First-principles data

| crystal | symmetry | functional | remark | electron effective mass m* [m₀] |
|---|---|---|---|---|
| KIn2F7 | Cmmm, no. 65 | MS-PBEl | - | 0.49 |
| HgZnSTe | I212121 | GGA-PBEsol | doubtful: the gap is so narrow that the bands may be inverted | 0.03 |
| ZnHgC4N4Se3S | P1, no. 1 | GGA-PBEsol | - | 1.53 |
| Rb4AuHCl2 | P2/m | r²SCAN+D3(BJ)-ATM | doubtful | 0.49 |
| InSe3 | P1, no. 1 | rVV10 | - | 0.27 |
| RbCsZn2As2 | P-3m1, no. 164 | GGA-PBEsol | - | 0.04 |
| CsRbNa2Se2 | P4mm, no. 99 | r²SCAN+D3(BJ) | - | 0.27 |
| GaAlS2Se | Cm, no. 8 | DFT-LDA | - | 0.21 |
| MgCd2ZnSe4 | Pmm2, no. 25 | GGA-PBEsol | - | 0.10 |
| Na3RbAg2Bi2 | Pm, no. 6 | r²SCAN+rVV10 | - | 0.16 |
| KRbS | P63/mmc, no. 194 | AM05 | - | 0.29 |
| ZnIn2Se4 | P-42m | DFT-LDA | - | 0.09 |
| Sr4CdS5 | I4/mmm, no. 139 | GGA-PBEsol | - | 0.32 |
| SnSiO4 | Pnc2, no. 30 | r²SCAN+D3(BJ)-ATM | - | 0.30 |
| Ba2BiNbO6 | C2/m, no. 12 | r²SCAN | - | 0.53 |
| RbCu3TeSe | P3m1, no. 156 | rSCAN | - | 0.38 |
| InSb2O4Br | P4/mmm | r²SCAN | - | 0.26 |
| BeLiAgGeS4 | I-4, no. 82 | r²SCAN | - | 0.45 |
| In4AlAs4Sb | R3m, no. 160 | HSE | - | 0.03 |
| YCuS2 | P-421m, no. 113 | HSE | - | 0.41 |
| RbBaSb | P63/mmc | HSEsol | - | 0.27 |
| LiFeF6 | P312, no. 149 | GGA-PBEsol | doubtful | 3.90 |
| B6P2AsSb3 | P3m1 | r²SCAN | - | 0.39 |
| CsMg2GaSe4 | I-42m, no. 121 | r²SCAN | - | 0.21 |